DFT results

Q: What does revPBE give for a sheet of PbSe (-1% uniaxial strain in its plane, at right angles to a shortest lattice vector)?
A: The effective mass of electrons is 0.12 m_0.

Q: What does DFT-PBE give for WTi3CN3 in P3m1 (+0.5% [11-20] uniaxial strain)?
A: The density of states N(E) averaged over approximately EF ± 0.2 eV is 0.662 states/eV per atom, the strain-induced change in total energy is 0.354 meV/atom and the uniaxial stress (+ tensile, − compressive) is 2.235 GPa.